First-principles data

- N_Si point defect near the SiO2/Si(001) interface, 1.5 Å inside Si, measured from interface 2, 2 O + 2 Si bonded: HSE06 (remark: one site in one model; one charge is only metastable; a nearby site is lower; a lower state of another sort isn't counted; includes a wider rearrangement of the stack; its rebonding leaves an atom further out short of a bond; this method missed its lab check) transition level above valence band of Si (-1/-2) 4.07 eV, transition level below conduction band of Si (-1/-2) -2.95 eV, transition level above valence band of amorphous SiO2 (-1/-2) 7.93 eV, transition level below conduction band of amorphous SiO2 (-1/-2) -0.46 eV, transition level above valence band of Si (-1/-3) 2.76 eV, transition level below conduction band of Si (-1/-3) -1.63 eV
- non-crystalline In–Ga–Zn oxide with [In]:[Ga]:[Zn] = 1:4:1, In atom (with a share of the trapped electrons; neighbours O at 2.03, 2.13 and 2.16 Å; nearest metal Ga at 2.59 Å; 4.21 Å from the defect) at interstitial H (charge -1; as a hydroxyl; nearest metals Ga at 2.5 Å, Zn at 2.5 Å, Ga at 2.5 Å, Ga at 2.5 Å and Ga at 2.7 Å): HSE06 on r2SCAN geometries (remark: such values missed their lab check, which had only other elements; a learned potential made the glass; metals trap two of the electrons, and in HSE06 such forms are almost never as stable as charge +1; includes a lasting rearrangement of the glass; the sign means little, as η is near 1) quadrupole coupling C_Q of ¹¹⁵In 416 MHz, field-gradient asymmetry η 0.96
- initially bare Al(110), then modified (added O: 26.7 per nm²), recoil ejection of O from the surface, kick along the outward normal to the O atom, which has 2 O-Al bonds to the surface and is outermost, 0.90 nm² cell at 0 K: r2SCAN molecular dynamics (remark: not checked against measurements) outward kinetic energy left to the O once it has escaped (estimated after a recoil of 10.57 eV) 0.25 eV, outward kinetic energy left to the O once it has escaped (estimated after a recoil of 12.87 eV) 2.99 eV
- diffusion of the interstitial N along the (211) twin boundary in C11b MoSi2: RPBE (remark: not checked against measurements) segregation energy from the same defect in bulk MoSi2 (negative if bound) -1.96 eV
- Ge(100)-(2×1) fully covered by OH–Ge–Ge–H dimers, all oriented the same way within the row, etch step (*Ge)2(*GeH)Ge(OH) + H2O(g) + H2O(g) → (*Ge)(*GeH)Ge(OH)2 + *GeH + H2O(g) (H2O breaking the Ge-Ge back bond, with a second H2O as the proton's relay), reacting Ge with initial Ge–O 1.80 Å and Ge–Ge 2.44, 2.45, 2.52 Å, 2.45 Å bond cleaved, 1.28 nm² supercell: transition-state theory on r2SCAN+rVV10 (remark: this method missed its lab check on barriers) log10 of the rate constant of crossing the barrier in s⁻¹ (from the adsorbed state, 25 °C) -18.4, log10 of the rate constant of crossing the barrier in s⁻¹ (from the adsorbed state, 250 °C) -5.6, log10 of the rate constant of crossing the barrier in s⁻¹ (from the adsorbed state, 600 °C) 1.2
- (100)-oriented orthorhombic Hf0.5Zr0.5O2 on amorphous SiO2, O atom (bonded to 2 Hf at 2.01 to 2.28 Å and 1 Zr at 2.09 Å; 3.2 Å from the defect's centre; 2.9 Å into the orthorhombic Hf0.5Zr0.5O2 from the interface) at an O vacancy (charge -2; 4.5 Å into the orthorhombic Hf0.5Zr0.5O2 from the interface) in a stack: r2SCAN ΔSCF on HSE06 geometries (remark: atoms' shifts narrowly missed their lab check; one small model of the interface; the alloy is an ordered stand-in) core-level O 1s binding-energy shift (relative to the same atom without the defect) -0.35 eV
- the reaction SiCl3OCH(CH3)2* → CH3CH(CH3)O* + SiCl3* on Si/Ti-terminated C54-TiSi2(131) (axes a < b < c): harmonic transition-state theory on optB88-vdW//rev-vdW-DF2 (remark: the same calculation in rev-vdW-DF2 missed its lab check on barriers; the path may rise further; a lower path, on which other bonds change too, may exist; only an estimate, as no saddle converged; further bonds break past the saddle) log10 of the forward rate constant in s⁻¹ (200 °C) 2.1, log10 of the forward rate constant in s⁻¹ (300 °C) 3.8, log10 of the forward rate constant in s⁻¹ (400 °C) 5.0, log10 of the backward rate constant in s⁻¹ (300 °C, per site at unit coverages) -12.7, log10 of the reaction probability per collision from the gas (300 °C) -2.9
- bare wurtzite ZnO(10-10), reaction MeOH → OMe* + H* (dissociative adsorption), 1.34 nm² cell: RPBE//r2SCAN+rVV10 (remark: not checked against measurements) adsorption energy before reaction (negative if bound) -0.70 eV, reaction energy (from the separated reactants to the product) -0.32 eV, reaction energy (from the separated reactants to the product, at the best site found) -0.69 eV
- GaF3(01-12) at its sixfold site, reaction Ga(OCH3)* + 2 F* → Ga vacancy + GaF2(OCH3)(g) at a top Ga atom (originally bonded to 6 F), 2.01 nm² cell: r2SCAN+rVV10 (remark: not checked against measurements; a state may be metastable) desorption energy of the etch product 5.10 eV
- wurtzite Zn0.67Mg0.33O with Ca on 16.7% of the cation sites, stress-free, one quasi-random Zn24Mg16Ca8O48 cell, lowest unconstrained path found for polarization reversal in 48 formula units: HSE06 on r2SCAN+rVV10 geometries calculated band gap (at the transition state) 3.6 eV
- (2×2) adatom and rest-atom reconstruction of bare Si(111), surface Si atom (bonded to 4 Si, and to N of the adsorbate; 0.1 Å above the adsorbate-free surface's top heavy atom) beside intact adsorbed SiMe3(NMe2), surface coverage 0.65 nm⁻²: PBEsol ΔSCF on r2SCAN+rVV10 geometries (remark: its lab check passed, but had no case like this; the real surface's full reconstruction is left out) core-level Si 2p3/2 binding energy (from the vacuum level of the adsorbate-free surface, calibrated to one measured line) 105.16 eV, core-level Si 2p3/2 binding-energy shift (relative to the substrate's own line) 0.93 eV
- am-SiO2 with a surface OH concentration of 4.1 per nm², N atom (in a molecule with no bond to the surface; bonded to 2 H and C; accepting an H bond from O, donating an H bond to O) of intact adsorbed MeNH2, surface coverage 0.69 nm⁻²: HSE06 ΔSCF on r2SCAN+rVV10 geometries (remark: its lab check passed, but had no case like this; one small patch, and a learned potential made the glass; the surface is metastable, as it has a lower form) core-level N 1s binding energy (from the vacuum level of the adsorbate-free surface, calibrated to one measured line) 405.47 eV
- gaseous Ge(NMe2)4, name: tetrakis(dimethylamino)germane: binary-encounter-Bethe (BEB) theory on G0W0 levels//ωB97X-D3(BJ) (remark: this method missed its lab check) peak total electron-impact ionization cross section 38.5 Å²
- one Se atom on free-standing monolayer h-BN, 21.8° tilt grain boundary (pentagons and heptagons, N–N bonds), the relaxed defect's faces differ, one named the top side: transition-state theory on RPBE-D3(0) on r2SCAN+rVV10 geometries (remark: not checked against measurements; bonds of the sheet break open; the atom probably desorbs more easily than it passes; rough, by a factor of ten or more; no tunnelling) log10 of the rate of crossing the barrier through the sheet in s⁻¹ (from where it lands from above, 25 °C) -49.6, log10 of the rate of crossing the barrier through the sheet in s⁻¹ (from where it lands from above, 400 °C) -15.0
- amorphous In-Ga oxide (In:Ga = 1:2), O atom (neighbours Ga at 1.83 Å (which has 4 O), In at 2.04 Å (5 O), In at 2.12 Å (5 O); 2.56 Å from the defect) at interstitial H (charge -1; as H on metal; nearest metals Ga at 1.7 Å, In at 1.9 Å, Ga at 3.1 Å, Ga at 3.2 Å and In at 3.2 Å): LAK ΔSCF on r2SCAN geometries (remark: not checked against measurements; a learned potential made the glass; usually not the lowest form at this charge; includes a lasting rearrangement of the glass; without the cell's charged background, about 0.2 eV higher per unit of positive charge) core-level O 1s binding-energy shift (relative to its element's mean in the defect-free film) -0.02 eV
- the aqueous cleavage of the Ge-Ge bond of Ge(OGeH3)(GeH3)2-GeH3 (a cluster model of germanium under its native oxide) by F⁻, 3 further explicit waters, etchant at 1 mol/L, direct path with no adduct: PBE0-D3(BJ)/SMD//B3LYP-D4 (remark: this method missed its lab check) Gibbs energy of the reactant complex relative to the separated reactants (25 °C) 28.8 kJ/mol, Gibbs energy of the intermediate relative to the separated reactants (with the bond broken and a new group on the center, 25 °C) 119.6 kJ/mol, Gibbs energy of the second transition state relative to the separated reactants (Ge-O forms and H transfer, 25 °C) 143.4 kJ/mol, Gibbs energy of the product complex relative to the separated reactants (25 °C) 69.1 kJ/mol
- CuAl2 [I4/mcm], free-standing 0.75 nm thick (101) film, 12 atomic layers, both faces Al-terminated and cut 0.34 Å above the next Cu layer, with 4.3 Cl atoms/nm² adsorbed in an ordered layer on the top face, 300 K, current along [010]: PBEsol on rescaled r2SCAN geometries (remark: not checked against measurements) ballistic conductance per width 6.47 G₀/nm, ballistic conductance per cross-sectional area 0.668 ×10¹⁵ S/m², ratio to the bulk's ballistic conductance per area 0.699, ratio to the bulk's conductivity (at the same constant relaxation time) 0.364, ratio to the clean film's ballistic conductance (along the same crystal direction) 0.970
- reaction N2H4* → 2 NH2* on Ru(0001) precovered with 1.3 dmbd per nm², 1.59 nm² cell, dmbd: 2,3-dimethylbutadiene: harmonic transition-state theory on optB88-vdW//rev-vdW-DF2 (remark: the same calculation in rev-vdW-DF2 missed its lab check on clean surfaces' barriers) log10 of the forward rate constant in s⁻¹ (200 °C) 9.5, log10 of the forward rate constant in s⁻¹ (300 °C) 10.2, log10 of the forward rate constant in s⁻¹ (400 °C) 10.6, log10 of the backward rate constant in s⁻¹ (300 °C, per site at unit coverages) -6.6
- H2(ad) → 2 H(ad) on the hfac-precovered Rh(211) surface, 2.2 hfac per nm², 1.78 nm² cell, hfac: hexafluoroacetylacetonate: RPBE//rev-vdW-DF2 (remark: it may split as it lands; the search may have missed a lower arrangement of the layer; the reactant is unbound in this method, so this means little) activation barrier from the adsorbed reactant 0.03 eV
- P42/nmc tetragonal HfO2, In on 6.25% of cation sites, compensating O vacancies on 1.56% of O sites, epitaxial constraint: polar phase (111), biaxial strain -2%, orientation of lowest energy for this phase, 1 SQS, Hf30In2O63: HSE06 on r2SCAN+rVV10 geometries (remark: not checked against measurements; the tetragonal cell is distorted, and is tetragonal only on average) highest filled level relative to the polar Pca21 film's (aligned at the anions) -0.11 eV, lowest empty level relative to the polar Pca21 film's (aligned at the anions) 0.31 eV
- amorphous ternary oxide containing indium and zinc in a mole ratio of 1 to 3, O atom (neighbours Zn at 1.86 Å (which has 4 O), Zn at 1.91 Å (5 O), In at 2.04 Å (5 O); H at 2.17 Å; 2.16 Å from the defect) at an O vacancy with one H 2.5 Å away (charge -1; as H on metal; the missing O was bonded to 1 In and 3 Zn; the metals nearest to the vacant site are Zn at 1.5 Å, Zn at 1.7 Å, In at 2.1 Å, Zn at 2.1 Å and Zn at 3.1 Å): r²SCAN (remark: not checked against measurements; a learned potential made the glass; it may ionize in a larger cell; metals trap two of the electrons, and in HSE06 such forms are almost never as stable as charge +1; without the cell's charged background, about 0.2 eV higher per unit of positive charge; with the core hole its sign may differ) initial-state O 1s binding-energy shift (relative to its element's mean in the defect-free film) -0.76 eV, initial-state O 1s binding-energy shift (relative to the same atom without the defect) -0.96 eV
- bare NiSi(010), in the setting Pnma, whose b is the shortest axis, C atom (bonded to H, C and Co, and to Si of the surface) of intact adsorbed dicobalt hexacarbonyl tert-butylacetylene, coverage 0.44 per nm²: r2SCAN+rVV10 (remark: the thin slab distorts; the surface is metastable, as it has a lower form; partly dissociated, with a bond stretched by over 18%; a bond of the surface opens) bond length C-H 1.10 Å, bond length C-C 1.39 Å, bond length C-Co 2.13 Å, bond length C-Si (to the surface) 1.84 Å, height above the adsorbate-free surface's top heavy atom 1.7 Å
- 4H-SiC, Si-site B adjacent to Si-site Mg (B_Si–Mg_Si), on two quasi-cubic Si lattice sites, total spin moment 2 μB in the +1 charge state and 3 μB in the 0 charge state: HISS (remark: the spin is unsure) mass-weighted displacement ΔQ between the charge states (+1/0) 3.30 amu^½ Å, largest displacement of an atom between the charge states (+1/0) 0.57 Å
- monoclinic HfO2 [P21/c], Nb on Hf's site next to Y on Hf's site, charge -1, spin 1/2, about C1 symmetry, nucleus: O with 1 Nb at 2.02 Å and 2 Hf at 2.07 to 2.12 Å, 2.02 Å from the atom with the most spin: r2SCAN on HSE06 geometries (remark: in a test radical the isotropic part was over 25% off the all-electron value) isotropic ¹⁷O hyperfine coupling a -0.17 MHz, axial ¹⁷O hyperfine coupling b (A∥ = a + 2b) -3.55 MHz
- cubic Y2O3 [Ia-3], Al on Y's site, charge -1, spin 1/2, on the Y site with 6 O at a mean 2.28 Å, about C1 symmetry, nucleus: O with 1 Al at 1.85 Å and 3 Y at 2.42 to 2.47 Å, 2.47 Å from the atom with the most spin: PBEsol on HSE06 geometries isotropic ¹⁷O hyperfine coupling a -20.5 MHz, axial ¹⁷O hyperfine coupling b (A∥ = a + 2b) -1.62 MHz, quadrupole coupling eQVzz/h of ¹⁷O -2.25 MHz, net spin on the atom (in its Voronoi cell) 0.037 electrons
- amorphous ternary oxide containing indium and zinc in a mole ratio of 1 to 5, O atom (bonded to 1 In and 3 Zn at 1.94 to 2.33 Å), pristine, quenched model 6: HSE06 on r2SCAN geometries (remark: such values missed their lab check; a learned potential made the glass) quadrupole coupling C_Q of ¹⁷O -2.56 MHz
- gas-phase dissociation LaCp2(SiH3)⁺ (rearranged) → LaCp2 + SiH3⁺: ωB97M-V//ωB97X-D3(BJ) (remark: not checked against measurements) dissociation energy at 0 K 3.90 eV
- o-phase Hf0.5Zr0.5O2 with W(001) top and bottom electrodes and 6.0 added O per nm², F on O's site (2.4 Å into the orthorhombic Hf0.5Zr0.5O2 from the electrode's outer plane that the polarization points towards; nearest its centre are F at 0.0 Å, Zr at 2.1 Å and Zr at 2.1 Å) in a stack: PBEsol on r2SCAN geometries (remark: atoms' shifts narrowly missed their lab check; one small model of the interface; the stack has a lower, rebuilt form) initial-state Zr 3d binding-energy shift caused by the defect (one atom 2.1 Å from the defect's centre, the lower in value of 2 sorts there) 0.11 eV, initial-state Zr 3d binding-energy shift caused by the defect (one atom 2.1 Å from the defect's centre, the higher in value of 2 sorts there) 0.24 eV, initial-state O 1s binding-energy shift caused by the defect (one atom 2.4 Å from the defect's centre) 0.25 eV, initial-state O 1s binding-energy shift caused by the defect (one atom 2.6 Å from the defect's centre) 0.00 eV, initial-state O 1s binding-energy shift caused by the defect (one atom 2.7 Å from the defect's centre, the 3rd highest in value of 3 sorts there) -0.08 eV, initial-state O 1s binding-energy shift caused by the defect (one atom 2.7 Å from the defect's centre, the 2nd highest in value of 3 sorts there) 0.05 eV
- hydroxyl-covered monoclinic ZrO2(001) with a bridging OH density of 7.5 × 10¹⁴ cm⁻², surface O atom (bonded to 2 Zr, and to Si of the adsorbate; accepting an H bond from O; 0.1 Å below the adsorbate-free surface's top heavy atom) beside reacted SiMe3Cl (split into C3H9Si (on O) and Cl (on Zr)), surface coverage 0.93 nm⁻²: r2SCAN ΔSCF on r2SCAN+rVV10 geometries (remark: its lab check passed, but had no case like this; other products may be lower) core-level O 1s binding energy (from the vacuum level of the adsorbate-free surface, calibrated to one measured line) 535.96 eV, core-level O 1s binding-energy shift (relative to the substrate's own line) 0.94 eV, initial-state part of the O 1s shift (relative to the substrate's own line) 0.39 eV, final-state (screening) part of the O 1s shift (relative to the substrate's own line) 0.55 eV
- amorphous ternary oxide containing gallium and zinc in a mole ratio of 5 to 1, O atom (bonded to 3 Ga at 1.80 to 2.01 Å) (the higher in coupling of 2 such), pristine, quenched model 6: HSE06 on r2SCAN geometries (remark: such values missed their lab check; a learned potential made the glass) quadrupole coupling C_Q of ¹⁷O 5.94 MHz
- near-interfacial C-site Si in the SiO2/4H-SiC(1-100) system, on the 4H-SiC side, 0.7 Å from interface 1, site with 4 Si nearest neighbors: HISS (remark: one site in one model; includes a wider rearrangement of the stack; the same calculation in HSE06 missed its lab check) transition level above valence band of 4H-SiC (+2/+1) 0.93 eV
- In-doped MgZnO2 (Pmc2₁), 12.5% In_Mg, 2.6×10²¹ cm⁻³, long-range-ordered alloy, regularly spaced neutral dopants, constrained to the pristine r2SCAN cell, no SO coupling: HSE06 on r2SCAN geometries (remark: not checked against measurements) Fermi level above the conduction band edge (undoped host with as many electrons in rigid bands) 1.589 eV, density of states at the Fermi level (undoped host with as many electrons in rigid bands) 3.3e+21 per eV per cm³